DFT results

## ZrVMo2N4 in P-1
N12 results
remark: doubtful: it includes the strain energy of another functional's geometry
total energy minus that of the P2/m configuration in which 44% of pairs are unlike: -4.082 meV atom⁻¹